Q: What does r2SCAN+rVV10 give for the Ruddlesden-Popper form of Ca₃Sn₂O₇ (fully relaxed, space group Cmc2_1, axes of the ideal Ruddlesden-Popper cell with a ≤ b) (remark: not checked against measurements)?
A: The mean polar off-centring of tin along the a axis is 0.023 angstrom, the average polar shift of Sn in the b direction is 0.023 angstrom, the mean polar off-centring of tin along the c axis is 0.000 angstrom and the ionic contribution to the polarization based on formal charges is 11.7 μC cm⁻².